With rev-vdW-DF2, we obtain for the band of the Si-O stretch of O bonded to Hf and Si (mixed with the Hf-O stretch of O bonded to Hf and Si; one mode per cell) at the reacting site before the step O-HfBr3* + H → O-HfBr2* + HBr (earlier: HfBr4 binds at O-H and loses Br as HBr) on hydroxylated α-cristobalite SiO2(101) (single silanols, 4.9 OH/nm²) (cell area 1.6 nm²) (remark: such values missed their lab check in r2SCAN+rVV10) an ω_harm of 993 1/cm.